Formula  Symmetry  Functional  V/N [Å³/atom]
tetragonal SrSbTe2  P4/mmm  r2SCAN+rVV10  34
tetragonal RbBS6  P-4  DFT (r2SCAN)  28